First-principles data

We ran DFT-r2SCAN on an O atom (bonded to 1 In and 3 Zn; 2.92 Å from the defect) at an O vacancy holding two H (charge +2; as one H on metal and a hydroxyl; the missing O was bonded to 2 In and 2 Zn; nearest metals Zn at 2.2 Å, In at 2.2 Å, Zn at 2.3 Å, In at 2.6 Å and In at 2.9 Å) in amorphous ternary oxide containing indium and zinc in a mole ratio of 2 to 1 (remark: such values missed their lab check; a learned potential made the glass; includes a lasting rearrangement of the glass) and found that its C_Q(¹⁷O) is 3.90 MHz and its EFG asymmetry parameter η is 0.30.
We ran r²SCAN+rVV10//rev-vdW-DF2 on cyclo[CH(CH2CH3)CH2CH2CH2CH2]* + * → cyclo[C(CH2CH3)CH2CH2CH2CH2]* + H* over Ir(100) (remark: the same calculation in rev-vdW-DF2 missed its lab check) and found that its energy barrier for the surface reaction from the adsorbed initial state is 0.59 eV and its apparent activation energy relative to the gas-phase reactant is -0.56 eV.
We ran HSE06 ΔSCF on r²SCAN+rVV10 geometries on a C atom (in C4H11O3P; bonded to 2 H, C and P) of reacted BuPO3H2 (bonded to the surface, from which Cl came loose) on dimerized Si(100) (2×1) with a monolayer of Cl, one on each dimer atom (surface coverage 0.42 nm⁻²) (remark: its lab check passed, but had no case like this; other products may be lower) and found that its C 1s BE (vs. E_vac of the adsorbate-free surface, one-point calibration to experiment) is 291.21 eV.
We ran r²SCAN-D4/SMD//B3LYP-D4 on the aqueous cleavage of the V-O bond of VO(OH)2-OVO(OH)2 (a cluster model of V2O5) by HF (3 further explicit waters, etchant at 1 mol/L, a path on which the metal first binds the new group) (remark: this method missed its lab check; includes the metal's uptake of water; the metal may hold too few waters; forms with a further bridge, which can be much lower, were left out) and found that its Gibbs free energy of the reactant complex relative to the separated reactants at 25 °C is 29.0 kJ mol⁻¹, its Gibbs free energy at 25 °C of intermediate Int1 (after the metal binds a new ligand other than water, before bond cleavage) referenced to the infinitely separated reactants is -9.5 kJ mol⁻¹, its Gibbs free energy change from the isolated reactants to the second transition state (hydrogen transfer) at 25 °C is 30.5 kJ mol⁻¹, its G(INT2) − G(separated reactants) at 25 °C (bond intact, new non-aqua ligand on the metal) is 29.8 kJ mol⁻¹ and its Gibbs energy ΔG of the V–O bond-breaking transition state TS3 at 25 °C referenced to infinitely separated reactants is 43.2 kJ mol⁻¹.
When the gas-phase dissociation Cu(OH)(iPr-amd)⁺ → Cu(iPr-amd) + OH⁺ (iPr-amd: N,N'-diisopropylacetamidinato) is calculated with ωB97M-V//ωB97X-D3(BJ) (remark: not checked against measurements; the double hybrid and the other functionals disagree), the 0 K dissociation energy is 8.85 eV.
We ran LAK on r²SCAN geometries on an O atom (bonded to 1 In and 2 Ga at 1.82 to 2.14 Å) (the lower in coupling of 2 such) in amorphous In-Ga oxide (In:Ga = 1:5) (defect-free, quenched sample 4) (remark: such values missed their lab check; a learned potential made the glass) and found that its C_Q(¹⁷O) is 4.08 MHz.
We ran r²SCAN on HSE06 geometries on the N_i–Zr_Hf pair in monoclinic HfO2 (charge 0, spin 1/2, about C1 symmetry, nucleus: N with 1 O at 1.38 Å, 2 Hf at 2.18 to 2.21 Å and 1 Zr at 2.73 Å, part of the defect and with the most spin) (remark: this charge is never the stable one) and found that its e²Qq/h (¹⁴N) is -6.19 MHz and its spin density integrated over the atom's Voronoi cell is 0.681 electrons.
We ran RPBE on a Ge dangling bond with three Ge back-bonds in the near-interface region of Ge(001) covered by HfO2 (0.7 Å into the Ge from interface 2, the lower (001) face of Ge against HfO2, total charge 0, reaction: among the atoms of Ge• + HCl, a step that breaks Ge-Ge, Hf-O and O-H and forms Ge-H and Hf-Cl) (remark: one path at one site in one model; the end is hardly a minimum; the products have a lower arrangement; not checked against measurements) and found that its final-state energy, E_FS, with the bare neutral dangling bond and HCl in the gas phase as the energy zero is 1.44 eV.
When the gas-phase dissociative electron attachment e⁻ + Mg(NHMe)(NEtMe) → Mg(NEtMe) + NHMe⁻ is calculated with PBE0-D3(BJ)//ωB97X-D3(BJ) (remark: not checked against measurements), the thermochemical threshold at 0 K is 2.70 eV.
When one Br atom on free-standing monolayer 1H-MoS2 with two S vacancies, one in each face and as close as they can be (at the transition state for passing through) is calculated with r²SCAN+rVV10 (remark: bonds of the sheet break open; new bonds form within the sheet), the perpendicular distance to the sheet mid-plane is 0.00 angstrom, the net atomic charge of Br from Bader analysis is -0.48 e, the magnetic moment in the PAW sphere of Br is 0.03 Bohr magnetons, the nearest-neighbor distance from guest Br to sheet Mo is 2.39 angstrom, the maximum atomic displacement Δr_max within the membrane is 1.46 angstrom and the sheet distortion energy ΔE_dist is 5.06 eV.
We ran r²SCAN on HSE06 geometries on the Si_Al–Hf_Al pair in sapphire (Al2O3) (charge -1, spin 1/2, about C3 symmetry, nucleus: Al with 6 O at 1.84 to 1.99 Å, 3.23 Å from the atom with the most spin, mean of 3 alike) (remark: this charge is never the stable one) and found that its ²⁷Al quadrupolar coupling constant is -3.27 MHz and its spin density integrated over the atom's Voronoi cell is -0.001 electrons.
We ran r²SCAN-D4/SMD//B3LYP-D4 with no outer waters and a literature proton hydration energy on the solution equilibrium [Ce(NO3)(H2O)8]^3+ <=> [Ce(NO3)(OH)(H2O)6]^2+ + H2O + H^+ (water as solvent) (ligand, in any protonation state: nitrate) (remark: the same calculation in ωB97M-V/SMD missed its lab check; the method's mean absolute error on like measurements is 4.0 log units) and found that its −log₁₀ K_a (T = 25 °C) is -11.4.
We ran TASK on interstitial O near the Al2O3/GaN(0001) interface (0.0 Å into the GaN from interface 2, the N face, (000-1), of GaN against Al2O3, bonded to 3 Ga at charge +2, bonded to 3 Al at charge -2) (remark: one site in one model; a metastable level in HSE06; includes a wider rearrangement of the stack; the defect moves or rebonds away from this site; its depth differs with its charge; the same calculation in HSE06 missed its lab check) and found that its thermodynamic charge-state transition energy (+2/+1) from the valence band top of GaN is 1.44 eV and its thermodynamic charge-state transition energy (+1/0) from the valence band top of GaN is 0.60 eV.
When a regular Si atom (as a self-trapping site) near the interface of SiO2 on the polar faces of 4H-SiC (model 3) (interface 1 between 4H-SiC (Si face, (0001)) and amorphous SiO2, 2.6 Å into the SiO2, 4 O nearest neighbours) is calculated with TASK (remark: one site in one model; shallow levels aren't counted), the q (stable for all E_F in the 4H-SiC gap) is 0.00 e.
We ran DFT-HSE06 on the N_O defect near the interface of SiO2 with the polar faces of Al0.25Ga0.75N (1.3 Å into amorphous SiO2 from interface 1 (metal-polar Al0.25Ga0.75N(0001)/SiO2), site bonded to 1 Ga and 2 Si) (remark: one site in one model; this method missed its lab check) and found that its thermodynamic charge-state transition energy (+1/0) from the valence band top of Al0.25Ga0.75N is 0.23 eV, its E_CBM(Al0.25Ga0.75N) − ε(+1/0) is 3.49 eV, its +1/0 trap level above the valence band edge of amorphous SiO2 is 1.23 eV, its energy from the +1/0 transition level up to the amorphous SiO2 CBM is 6.24 eV, its thermodynamic charge-state transition energy (0/-1) from the valence band top of Al0.25Ga0.75N is 1.64 eV and its E_CBM(Al0.25Ga0.75N) − ε(0/-1) is 2.08 eV.
We ran rev-vdW-DF2 on the reaction Ru(Me-amd)2(CO)2* → Ru(CH3NC(CH3)NCH2)(Me-amd)(CO)2* + H* on Ru(0001) precovered with 3.8 NH per nm² (1.59 nm² cell, Me-amd: N,N'-dimethylacetamidinate) and found that its breaking C-H bond distance at the TS is 1.48 angstrom, its absolute value of the transition-state imaginary frequency, frozen slab is 881 cm⁻¹, its net atomic Bader charges summed over the adsorbate in the transition state is -1.14 e and its ZPE correction to E_a,fwd is -0.13 eV.
When the F_O–F_O pair in bixbyite Y2O3 (+1 charge state, S = 1/2, symmetry close to C1) is calculated with PBEsol on HSE06 geometries (remark: this charge is never the stable one), the total net spin on fluorine atoms is 0.17 electrons, the total net spin on oxygen atoms is 0.31 electrons and the total net spin on yttrium atoms is 0.52 electrons.
We ran r²SCAN with HSE06 band edges + a polaron self-interaction correction on Ba on B's site in Al7BN8 [Cm] (an ordered alloy) (remark: the host's gap may be too narrow; not converged with the cell's size; this method missed its lab check) and found that its (0/-1) level relative to the valence band maximum is 1.21 eV and its (0/-1) level's depth below the conduction band minimum is 3.88 eV.
We ran CCSD(T)//ωB97X-D3(BJ) on the gas-phase reaction PtCl2(CO)2 + HBr → PtBrCl(CO)2 + HCl (remark: the same calculation in ωB97M-V missed its lab check on activation energies; its basis overbinds saddles with such heavy atoms, so the barrier is probably too low) and found that its 298 K activation enthalpy for the singlet channel measured from the separated-reactant asymptote is 59.6 kJ mol⁻¹.
When HfO2 in the polar orthorhombic Pca2_1 structure with Se substituted on 3.12% of the anion sites (shift-across path via Pbcm (O crosses the cation planes), homogeneous reversal, Hf32O62Se2 cell, zero stress) is calculated with DFT (LDA) (remark: the same calculation in r2SCAN+rVV10 missed its lab check; real films switch at far lower fields), the ideal coercive field from the steepest point of the switching energy profile, forward is 13.8 MV/cm and the intrinsic coercive field from the maximum slope of the switching path, backward is 13.7 MV/cm.
We ran HISS + transition-state theory with a kT/h prefactor on a Si dangling bond (Si_2O≡Si•) near the interface of the HfO2/SiO2 stack with Si(001) (model 2) (0.5 Å into the Si from interface 1, the upper (001) face of Si against SiO2, total charge 0, reaction: Si• + NH3 → Si-NH2 + H) (remark: one path at one site in one model; the bonds that change differ from those named; the released atom ends up bonded, not free; not checked against measurements) and found that its log10(k_reverse [s⁻¹]) at 125 °C, incl. ZPE is -7.5 and its log10(k_reverse [s⁻¹]) at 400 °C, incl. ZPE is 1.0.
We ran LAK on r²SCAN geometries on AlN (P63mc) with S on 1.39% of the N sites (6.7×10²⁰ cm⁻³) (periodic array of neutral dopants, at the undoped r2SCAN lattice, site symmetry m, no spin-orbit coupling) (remark: not checked against measurements) and found that its doping-induced valence band edge shift (aligned at the host cores) is -0.017 eV, its Bloch spectral weight of the VB edge is 98 %, its S contribution to the valence band maximum is 1.3 %, its valence band edge spin splitting (minority minus majority) is 0.007 eV, its conduction-band shift ΔE_c relative to the undoped crystal, aligned at the host cores is 0.027 eV and its unfolded weight at the conduction band edge E_c is 87 %.
When a single Mn adatom on monolayer MoTe2 (unreacted with the surface) is calculated with DFT-PBEsol (remark: the same calculation in r2SCAN+rVV10 missed its lab check; an atom lies within the surface), the adatom binding energy E_b, free-atom reference (positive = bound) is 3.38 eV.
When a 5-atom Pd cluster on α-cristobalite SiO2(101) with 2.4 OSiMe3 and 2.4 OH per nm² (unreacted with the surface) is calculated with r²SCAN+rVV10 (remark: this method missed its lab check; may include a change of the surface itself; an atom lies within the surface; the flat form isn't level), the heaped or upright form energy, taken relative to the flat-lying form is -1.36 eV.